| Compound | Symmetry | Functional | Remark | Enthalpy of mixing ΔH_mix from the R-3m end members InTe and InSe [meV per atom] |
|---|---|---|---|---|
| In₂SeTe | P2/m | sX-LDA | doubtful: it includes the strain energy of another functional's geometry | 9.331 |